Simulation summary

Formula & Symmetry & Functional & Result \\
\hline
Mg₇Be₁₆N₁₅ & #12 & SCAN & density 3.05 g/cm³ \\
KBa₁₅Sr₇GdAs₁₆ & #1 & a learned potential, harmonic, on a structure that the potential relaxed and DFT didn't & lowest optical phonon at Γ (negative if imaginary) by a learned potential 23 cm⁻¹; highest phonon at Γ without the LO shift by a learned potential 177 cm⁻¹; lowest phonon among the waves that double the cell (negative if imaginary) by a learned potential 15 cm⁻¹; most imaginary phonon (negative, or 0 if there is none) by a learned potential 0 cm⁻¹; top of the phonon spectrum by a learned potential 190 cm⁻¹; mean phonon frequency by a learned potential 102 cm⁻¹ \\